1. epsilon-tricobalt nitride: r²SCAN+SOC magneto-crystalline anisotropy energy density K_MCA -0.22 MJ/m³, magnetic anisotropy energy (MAE) -0.018 meV per magnetic atom
2. C16H24AgKN4O12 in I4/m, holes: HSE06+SOC (remark: The holes are so heavy that they may hop rather than move in bands, which the calculation assumes) peak τ-scaled power factor σS²/τ at 300 K 2.6 ×10¹⁰ W/(m K² s), peak τ-scaled power factor σS²/τ at 600 K 2.7 ×10¹⁰ W/(m K² s), peak τ-scaled power factor σS²/τ at 900 K 3.7 ×10¹⁰ W/(m K² s)
3. SiO2(100) [P4_12_12] with a NbO(110) overlayer: r²SCAN+rVV10 with HSE06 band edges (remark: this method failed a lab check: a barrier's change between two metals on one substrate) n-type Schottky barrier 2.68 eV, p-type Schottky barrier 4.87 eV
4. Ag2SiO3 (silver metasilicate) in P2_12_12_1, Al substitutional on Si, in equilibrium with the phases into which the crystal would decompose: r²SCAN with HSE06 band edges (remark: further charges may be stable) charge-state 0 formation energy (EF at the VB maximum) 1.03 eV
5. Sc3CoPd2 in P4/mmm: r²SCAN+SOC magneto-crystalline anisotropy energy density K_MCA 0.028 MJ/m³, magnetic anisotropy energy (MAE) 0.018 meV per magnetic atom
6. Al5C3N in P6_3mc, C-on-N antisite defect, in the growth that favours it most: r²SCAN with HSE06 band edges energy of defect formation with the Fermi level at the gap centre 0.00 eV
7. AgMnLa2C in P4/mmm: r²SCAN+SOC Mn orbital magnetic moment (spin quantization axis along c) -0.006 μB, m_orb(Mn) for M ∥ a 0.003 μB
8. In2Ir2Mg in Immm, 193Ir Mössbauer spectrum: r²SCAN Mössbauer quadrupole splitting of iridium -4.29 mm/s, EFG tensor eigenvalue Vzz for Ir -27.6 ×10²¹ V/m², Ir quadrupolar asymmetry parameter ηQ 0.22
9. Nb3CuO8 in P2_1/c, on the r2SCAN structure: G0W0 from r²SCAN, plus r²SCAN's shift by spin-orbit coupling calculated Eg 1.22 eV [expt.: band gap = 1.3 eV (300 K)]
10. AgAuF4 (silver tetrafluoroaurate) in C2/c, 197Au Mössbauer spectrum: r²SCAN+rVV10 Mössbauer quadrupole splitting of gold -2.07 mm/s, EFG tensor eigenvalue Vzz for Au -18.8 ×10²¹ V/m², Au quadrupolar asymmetry parameter ηQ 0.48
11. MnLi2Br4 in Cmmm: r²SCAN+SOC magneto-crystalline anisotropy energy density K_MCA 0.029 MJ/m³, magnetic anisotropy energy (MAE) 0.030 meV per magnetic atom
12. SrGa3 in P63/mmc: r²SCAN daylight transmission at 10 nm thickness 22 %